{"compound": "5-coordinated surface site of ScF3 (100)", "system": "reaction Sc(tfac)* + 2 F* → Sc vacancy + ScF2(tfac)(g) (tfac = trifluoroacetylacetonate) at a top Sc atom (originally bonded to 5 F), 1.62 nm² cell", "method": "rev-vdW-DF2//r2SCAN+rVV10", "remark": "not checked against measurements; includes a rearrangement of the surface; the vacancy's form may be peculiar to r2SCAN+rVV10", "desorption energy (E_des) of the etch product [eV]": 5.13}
{"compound": "(001) CuCl2 surface", "system": "reaction Cu(tfac)2* → Cu vacancy + Cu(tfac)2(g) (tfac = trifluoroacetylacetonate) at a top Cu atom (originally bonded to 4 Cl), 1.67 nm² cell", "method": "RPBE//r2SCAN+rVV10", "remark": "not checked against measurements; a lower magnetic state may exist; a state is an ion pair, not a neutral adsorbed molecule; its electronic state is in doubt", "desorption energy (E_des) of the etch product [eV]": -0.52}
{"compound": "(110) ZnF2 surface", "system": "reaction Zn(PEt3)* + 2 F* → Zn vacancy + ZnF2(PEt3)(g) at a top Zn atom (originally bonded to 5 F), 1.65 nm² cell", "method": "r2SCAN+rVV10", "remark": "not checked against measurements", "desorption energy (E_des) of the etch product [eV]": 5.05}
{"compound": "clean monoclinic ZrO2(-111) surface", "system": "reaction Zr(OCH3)4* + 4 H* (on O) → Zr vacancy holding 4 H + Zr(OCH3)4(g) at a top Zr atom (originally bonded to 6 O), 1.33 nm² cell", "method": "rev-vdW-DF2//r2SCAN+rVV10", "remark": "not checked against measurements; a state may be metastable", "desorption energy (E_des) of the etch product [eV]": 3.84}
{"compound": "(110) surface of α-PdCl2", "system": "reaction Pd(NMe3)* + 2 Cl* → Pd vacancy + PdCl2(NMe3)(g) at a top Pd atom (originally bonded to 4 Cl), 1.55 nm² cell", "method": "rev-vdW-DF2//r2SCAN+rVV10", "remark": "not checked against measurements; a state may be metastable", "desorption energy (E_des) of the etch product [eV]": 3.37}
{"compound": "pristine NiO(100) surface", "system": "reaction NiCl2(py)* + 2 H* (on O) → Ni vacancy holding 2 H + NiCl2(py)(g) (py = pyridine) at a top Ni atom (originally bonded to 5 O), 1.38 nm² cell", "method": "r2SCAN+rVV10", "remark": "not checked against measurements", "desorption energy (E_des) of the etch product [eV]": 3.24}
{"compound": "F-terminated bixbyite In2O3(111) (3.4 F nm⁻²)", "system": "reaction InI3* → In vacancy + InI3(g) at a top In atom (originally bonded to 3 O and 3 F), 1.78 nm² cell", "method": "RPBE//r2SCAN+rVV10", "remark": "not checked against measurements; a state may be metastable", "desorption energy (E_des) of the etch product [eV]": 1.62}
{"compound": "(001) SnF4 surface", "system": "reaction Sn(CH3COO)3* + F* → Sn vacancy + SnF(CH3COO)3(g) at a top Sn atom (originally bonded to 6 F), 1.65 nm² cell", "method": "ωB97M-V//r2SCAN+rVV10", "remark": "not checked against measurements", "desorption energy (E_des) of the etch product [eV]": 3.90}
{"compound": "β-ZrF4(100) with one added ZrF4 unit", "system": "reaction ZrI4* → ZrI4(g) at the added Zr atom (originally bonded to 6 F), 1.54 nm² cell", "method": "RPBE//r2SCAN+rVV10", "remark": "not checked against measurements", "desorption energy (E_des) of the etch product [eV]": -1.02}
{"compound": "β-ZrF4(100) plus one ZrF4 formula unit", "system": "reaction Zr(NMe3)* + 4 F* → ZrF4(NMe3)(g) at the added Zr atom (originally bonded to 6 F), 1.54 nm² cell", "method": "HSE06-D3(BJ)//r2SCAN+rVV10", "remark": "not checked against measurements", "desorption energy (E_des) of the etch product [eV]": 1.97}
{"compound": "(111) CaF2 surface", "system": "reaction Ca(TMEDA)* + 2 F* → Ca vacancy + CaF2(TMEDA)(g) (TMEDA = tetramethylethylenediamine) at a top Ca atom (originally bonded to 7 F), 1.52 nm² cell", "method": "HSE06-D3(BJ)//r2SCAN+rVV10", "remark": "not checked against measurements", "desorption energy (E_des) of the etch product [eV]": 5.78}
{"compound": "bare α-Al2O3(0001)", "system": "reaction AlCl3(THF)* + 3 H* (on O) → Al vacancy holding 3 H + AlCl3(THF)(g) at a top Al atom (originally bonded to 3 O), 1.37 nm² cell", "method": "rev-vdW-DF2//r2SCAN+rVV10", "remark": "not checked against measurements; a state may be metastable", "desorption energy (E_des) of the etch product [eV]": 2.38}
{"compound": "α-AlF3(01-12) at its sixfold-coordinated site", "system": "reaction Al(py)2* + 3 F* → Al vacancy + AlF3(py)2(g) (py = pyridine) at a top Al atom (originally bonded to 6 F), 1.92 nm² cell", "method": "r2SCAN+rVV10", "remark": "not checked against measurements; a state may be metastable", "desorption energy (E_des) of the etch product [eV]": 5.13}
{"compound": "(111) BaF2 surface", "system": "reaction Ba(NMe2)2* → Ba vacancy + Ba(NMe2)2(g) at a top Ba atom (originally bonded to 7 F), 1.48 nm² cell", "method": "rev-vdW-DF2//r2SCAN+rVV10", "remark": "not checked against measurements", "desorption energy (E_des) of the etch product [eV]": 4.45}
{"compound": "CuCl(110)", "system": "reaction Cu(HCOO)* → Cu vacancy + Cu(HCOO)(g) at a top Cu atom (originally bonded to 3 Cl), 1.60 nm² cell", "method": "ωB97M-V//r2SCAN+rVV10", "remark": "not checked against measurements; the whole slab distorted, so it may not be the real surface", "desorption energy (E_des) of the etch product [eV]": 2.39}
{"compound": "amorphous GaF3", "system": "reaction Ga(C2H5)3* → Ga vacancy + Ga(C2H5)3(g) at a top Ga atom (originally bonded to 5 F), 1.39 nm² cell", "method": "ωB97M-V//r2SCAN+rVV10", "remark": "not checked against measurements; a state may be metastable; one site of one small amorphous model", "desorption energy (E_des) of the etch product [eV]": 2.18}
{"compound": "(-111) HfF4 surface", "system": "reaction Hf(NMe2)* + 3 F* → Hf vacancy + HfF3(NMe2)(g) at a top Hf atom (originally bonded to 6 F), 1.78 nm² cell", "method": "RPBE//r2SCAN+rVV10", "remark": "not checked against measurements", "desorption energy (E_des) of the etch product [eV]": 1.14}
{"compound": "(10-10) LaCl3 surface", "system": "reaction La(tfac)* + 2 Cl* → La vacancy + LaCl2(tfac)(g) (tfac = trifluoroacetylacetonate) at a top La atom (originally bonded to 8 Cl), 1.96 nm² cell", "method": "ωB97M-V//r2SCAN+rVV10", "remark": "not checked against measurements", "desorption energy (E_des) of the etch product [eV]": 4.98}